First-principles data

hydroxylated α-Al2O3(0001), with 15.3 bridging OH per nm², surface O atom (bonded to H and 2 Al, and to Zr of the adsorbate; donating 2 H bonds to O; level with the adsorbate-free surface's top heavy atom; one of 3 alike) beside intact adsorbed ZrBr4, coverage 0.73 per nm² by r²SCAN ΔSCF on r²SCAN+rVV10 geometries (remark: its lab check passed, but had no case like this) → O 1s binding energy (referenced to the vacuum level of the adsorbate-free surface, calibrated to one measured line) 536.07 eV, ΔEB(O 1s) relative to the substrate line 1.83 eV, initial-state contribution to the substrate-referenced oxygen 1s binding-energy shift 1.57 eV, relaxation contribution to the O 1s chemical shift with respect to the substrate peak 0.26 eV
Si(100)-(2×1), with one H on each dimer atom, O atom (in ClMoO2; bonded to Mo; one of 2 alike) of the adsorbed product of the step Si-H* + MoO2Cl2 → Si-MoO2Cl* + HCl, coverage 0.85 per nm² by HSE06 ΔSCF on r²SCAN+rVV10 geometries (remark: its lab check passed, but had no case like this; the product may have lower forms; less sure, as electrons probably drifted into a level that the hole pulls down) → O 1s binding energy (referenced to the vacuum level of the adsorbate-free surface, calibrated to one measured line) 535.22 eV
bare Ru(0001), O atom (in C5H7CuO2; bonded to C, and to Ru of the surface) of the adsorbed product of the step Cu(acac)2 → Cu(acac)* + acac*, coverage 0.99 per nm² by PBEsol ΔSCF on r²SCAN+rVV10 geometries (remark: its lab check passed, but had no case like this; the product may have lower forms) → O 1s binding energy (referenced to the Fermi level, calibrated to one measured line) 530.88 eV
pristine monoclinic HfO2(-111), surface O atom (bonded to O and 3 Hf; 2.2 Å below the adsorbate-free surface's top heavy atom) beside reacted F2 (split into 2 × F (on Hf)), θ = 0.76 nm⁻² by r²SCAN ΔSCF on r²SCAN+rVV10 geometries (remark: its lab check passed, but had no case like this; other products may be lower; less sure, as electrons probably drifted into a level that the hole pulls down) → O 1s binding energy (referenced to the vacuum level of the adsorbate-free surface, calibrated to one measured line) 537.94 eV, ΔEB(O 1s) relative to the substrate line 2.45 eV, relaxation contribution to the O 1s chemical shift with respect to the substrate peak 0.26 eV
bare Ir(111), O atom (bonded to C, and to Ir of the surface) of intact adsorbed acetic acid, coverage 0.98 per nm² by PBEsol ΔSCF on r²SCAN+rVV10 geometries → O 1s binding energy (referenced to the Fermi level, calibrated to one measured line) 532.16 eV
(101)-oriented α-cristobalite SiO2 with a single-silanol surface concentration of 4.9 × 10¹⁴ cm⁻², O atom (in C10H25HfN2O; bonded to C and Hf; accepting an H bond from O) of the adsorbed product of the step O-Hf(NEtMe)3* + tBuOH → O-Hf(NEtMe)2(OtBu)* + HNEtMe (earlier: Hf(NEtMe)4 binds at O-H and loses NEtMe as HNEtMe), θ = 0.61 nm⁻² by PBEsol ΔSCF on r²SCAN+rVV10 geometries (remark: its lab check passed, but had no case like this; the product may have lower forms) → O 1s binding energy (referenced to the vacuum level of the adsorbate-free surface, calibrated to one measured line) 536.42 eV, ΔEB(O 1s) relative to the substrate line -1.52 eV
bare CoSi2(111), ending in a Si-Co-Si trilayer, O atom (bonded to 2 O) of intact adsorbed O3, coverage 0.91 per nm² by r²SCAN ΔSCF on r²SCAN+rVV10 geometries (remark: its lab check passed, but had no case like this; at best metastable, as a reacted form is lower) → O 1s binding energy (referenced to the Fermi level, calibrated to one measured line) 532.09 eV
amorphous Al2O3 film with W(110) top and bottom electrodes and 6.2 × 10¹⁴ cm⁻² of extra oxygen, O atom (bonded to 3 Al at 1.85 to 2.10 Å and 1 W at 2.11 Å; 2.1 Å into the amorphous Al2O3 from the electrode's outer plane) in a stack by LAK ΔSCF on r²SCAN geometries (remark: atoms' shifts narrowly missed their lab check; one small model of the interface; the stack has a lower, rebuilt form; the oxide's binding energies are probably too high) → O 1s binding energy relative to the Fermi level, calibrated to one measured line 531.00 eV
adsorbate-free Co(0001), O atom (in OH; bonded to H, and to 3 Co of the surface) of reacted MeSO3H (split into CH3O2S (on Co) and OH (on Co)), θ = 1.19 nm⁻² by r²SCAN ΔSCF on r²SCAN+rVV10 geometries (remark: its lab check passed, but had no case like this; other products may be lower) → O 1s binding energy (referenced to the Fermi level, calibrated to one measured line) 531.62 eV
bare (100) face of TiN, O atom (bonded to C; 5.3 Å above the adsorbate-free surface's top heavy atom) of intact adsorbed Mo(CO)6, θ = 0.86 nm⁻² by PBEsol ΔSCF on r²SCAN+rVV10 geometries (remark: its lab check passed, but had no case like this; a charge-transfer final state, so the main line may lie higher) → O 1s binding energy (referenced to the Fermi level, calibrated to one measured line) 533.59 eV
adsorbate-free Rh(111), O atom (bonded to Mo, and to Rh of the surface; one of 2 alike) of intact adsorbed MoO2Cl2, θ = 1.01 nm⁻² by r²SCAN ΔSCF on r²SCAN+rVV10 geometries (remark: its lab check passed, but had no case like this; at best metastable, as a reacted form is lower) → O 1s binding energy (referenced to the Fermi level, calibrated to one measured line) 529.93 eV
hydroxylated m-ZrO2(-111) with 2.3 terminal OH, 2.3 bridging OH and 2.3 H2O per nm² by r²SCAN ΔSCF on r²SCAN+rVV10 geometries (remark: its lab check passed, but had no case like this) → BE(O 1s) relative to E_vac for interior atoms ~5 Å beneath the surface (single-line experimental calibration) 534.50 eV
clean amorphous InGaZnO4 surface, O atom (bonded to C and Si, and to Zn of the surface) of intact adsorbed Si(OEt)4, θ = 0.86 nm⁻² by r²SCAN ΔSCF on r²SCAN+rVV10 geometries (remark: its lab check passed, but had no case like this; one small patch, and a learned potential made the glass; at best metastable, as a reacted form is lower) → O 1s binding energy (referenced to the vacuum level of the adsorbate-free surface, calibrated to one measured line) 538.27 eV, ΔEB(O 1s) relative to the substrate line 2.23 eV, initial-state contribution to the substrate-referenced oxygen 1s binding-energy shift 1.19 eV, relaxation contribution to the O 1s chemical shift with respect to the substrate peak 1.04 eV